PBEsol predicts that randomly placed interstitial O atoms in NiSi (space group Pnma) (6.2 per 100 lattice sites) (remark: a cell changed shape, which a film might not allow; not fully relaxed) has a shortest distance from O to the nearest O of 2.59 Å, a shortest distance from O to the nearest Ni of 1.93 Å, a shortest distance from O to the nearest Si of 1.65 Å, a shortest distance from Ni to the nearest Ni of 2.36 Å, a shortest distance from Ni to the nearest Si of 2.14 Å and a shortest distance from Si to the nearest Si of 2.41 Å.

r2SCAN gives an O atom (bonded to 2 In and 1 Ga; 3.14 Å from the defect) at an O vacancy (charge 0; the missing O was bonded to 2 In and 2 Zn; nearest metals Zn at 1.5 Å, Zn at 1.9 Å, In at 1.9 Å, In at 2.4 Å and Ga at 3.5 Å) in amorphous InGaZnO4 generated with a cooling rate of 270 K/ps (remark: such values missed their lab check; a learned potential made the glass) a quadrupole coupling C_Q of ¹⁷O of 4.63 MHz and a field-gradient asymmetry η of 0.42.

PBE0-D3(BJ) gives gaseous MgCl(NHMe) a dipole moment of 2.14 D, a HOMO energy of -6.09 eV, a calculated HOMO-LUMO gap of 4.77 eV, a zero-point energy of 142.8 kJ/mol, a standard entropy at 298 K of 330 J/(mol K) and a harmonic wavenumber of the strongest infrared band of 2980 cm-1.

r2SCAN predicts that a S substitutional on Si (S_Si) in 4H-SiC (space group P63mc) (most stable configuration of each charge state) (remark: not checked against measurements) has a relaxation volume (charge 0) of 4.0 Å³, a slope of the formation energy with tensile biaxial strain in the (001) plane (charge 0) of -185 meV/%, a slope of the formation energy with tensile strain under uniaxial stress along [100] (charge 0, minimum over orientations) of -120 meV/% and a slope of the formation energy with tensile strain under uniaxial stress along [100] (charge 0, maximum over orientations) of 18 meV/%.

scalar-relativistic ωB97M-V gives a pair of neutral Cu and Os atoms in vacuum (pair energy minus the sum of the isolated-atom energies, lowest state found) (remark: not checked against measurements) an interaction energy (0.35 Å apart) of 7748.2 eV, an interaction energy (0.4 Å apart) of 5233.1 eV, an interaction energy (0.45 Å apart) of 3663.9 eV, an interaction energy (0.5 Å apart) of 2632.1 eV, an interaction energy (0.6 Å apart) of 1397.5 eV and an interaction energy (0.7 Å apart) of 755.2 eV.

ωB97M-V//ωB97X-D3(BJ) gives gaseous YCl3(PH3) (name: trichloro(phosphine)yttrium) (remark: not checked against measurements) a vertical ionization energy of 11.06 eV, an adiabatic ionization energy of 9.76 eV, a vertical electron affinity of 0.17 eV, an adiabatic electron affinity of 0.89 eV and an anion vertical detachment energy of 1.30 eV.

r2SCAN+rVV10+SOC gives substitutional rhenium on the molybdenum sublattice of an unsupported 2H-MoS2 monolayer at 2% tensile biaxial strain (remark: depends on the cell's size; such values missed their lab check) a transition level above valence band (+1/0) of 0.79 eV, a transition level below conduction band (+1/0) of 0.50 eV and a transition level relative to the vacuum level (+1/0) of -5.22 eV.

r2SCAN on rescaled PBEsol geometries gives a freestanding [100]-oriented nanowire, 1.48 nm in diameter, of Pt (space group Fm-3m) (periodic cell of 45 atoms, current parallel to the wire, at 300 K) (remark: not checked against measurements; the k-mesh may miscount a channel) a ballistic conductance (Fermi level shifted by -0.2 eV) of 21.0 G₀, a ballistic conductance (Fermi level shifted by -0.1 eV) of 22.3 G₀, a ballistic conductance (Fermi level shifted by +0.1 eV) of 21.1 G₀ and a ballistic conductance (Fermi level shifted by +0.2 eV) of 22.3 G₀.

r2SCAN on r2SCAN+rVV10 geometries gives a C atom (in C6H6N; bonded to H and 2 C; C-C 1.38 to 1.40 Å; one of 2 alike) of the adsorbed product of the step OH* + aniline → NHPh* + H2O on hydroxyl-terminated bixbyite Y2O3(111) with 3.1 bridging OH groups per square nanometer (surface coverage 0.52 nm⁻²) (remark: the product may have lower forms) a Bader charge of C (ground state) of 0.00 e, a Bader charge of C (with the core hole, counting its charge) of -1.22 e, an adsorbate's gain of Bader electrons with the core hole (which overstates the charge transfer) of 0.17 and a range of the initial-state C 1s shifts over the like atoms (highest less lowest) of 0.15 eV.

ωB97M-V//ωB97X-D3(BJ) predicts that Br⁻ formation from gaseous MoOBr4 by electron-induced ion-pair dissociation, leaving MoOBr3⁺ (remark: not checked against measurements) has a thermochemical threshold energy at 0 K of 6.38 eV.

r2SCAN on r2SCAN+rVV10 geometries predicts that a surface Si atom (bonded to 3 Co and 3 Si, and to F of the adsorbate; 0.1 Å above the adsorbate-free surface's top heavy atom) beside reacted hexafluorobutadiene (split into C4F5 (on Co and Si) and F (on Si)) on adsorbate-free (111) surface of CoSi2 with Si/Co/Si as its top three atomic layers (surface coverage 0.91 nm⁻²) (remark: other products may be lower) has a Bader charge of Si (ground state) of 1.24 e and a Bader charge of Si (with the core hole, counting its charge) of 0.47 e.

ωB97M-V//ωB97X-D3(BJ) predicts that the gas-phase dissociative ionization e⁻ + RuHF2 → RuF2 + H⁺ + 2 e⁻ (remark: not checked against measurements) has a thermochemical threshold energy at 0 K of 15.76 eV.

r2SCAN predicts that the 11 O atoms (those within 4 Å of the defect) at an O vacancy (charge 0; the missing O was bonded to 3 Ga; nearest metals Ga at 1.3 Å, Ga at 1.7 Å, Ga at 2.4 Å, Ga at 3.3 Å and Ga at 3.7 Å) in Ga2O3 (amorphous) (remark: not checked against measurements; a learned potential made the glass) has a mean initial-state O 1s binding-energy shift (relative to the same atoms without the defect) of 0.04 eV.

binary-encounter-Bethe (BEB) theory on Hartree-Fock orbitals with an ωB97M-V threshold gives gaseous CuI (name: copper monoiodide) (remark: not checked against measurements; its ionization threshold is unsure; Hartree-Fock's electronic state may differ from DFT's) a total electron-impact ionization cross section at 10 eV of 0.611 Å², a total electron-impact ionization cross section at 12 eV of 1.87 Å², a total electron-impact ionization cross section at 15 eV of 3.47 Å², a total electron-impact ionization cross section at 20 eV of 5.54 Å², a total electron-impact ionization cross section at 30 eV of 7.80 Å² and a total electron-impact ionization cross section at 50 eV of 9.14 Å².

PBEsol on rescaled r2SCAN geometries gives the Al_Ir-H_i pair in Ir (space group Fm-3m) (108-site supercell, pair separation 1.83 Å, 3 common host neighbors, H coordinated by 3 Ir) (remark: not checked against measurements) a binding energy (positive if they attract) of -0.166 eV.

r2SCAN+rVV10 gives an Al atom (in AlCl2; bonded to 2 Cl, and to 2 Ru of the surface) of reacted AlCl3 (split into AlCl2 (on Ru) and Cl (on Al and Ru)) on pristine RuAl (110) facet (surface coverage 1.00 nm⁻²) (remark: other products may be lower) a shortest bond length Al-Cl of 2.10 Å, a longest bond length Al-Cl of 2.23 Å, a shortest bond length Al-Ru (to the surface) of 2.42 Å, a longest bond length Al-Ru (to the surface) of 2.67 Å and a height above the adsorbate-free surface's top heavy atom of 2.1 Å.